DFT results

Formula & Space group & Case & Functional & Energy relative to the unstrained cell [meV/atom] & Mean in-plane stress, positive in tension [GPa] \\
\hline
KNa2Au3SbP & R3m & -1.6% biaxial strain in the (0001) plane & r2SCAN meta-GGA & 2.254 & -0.940 \\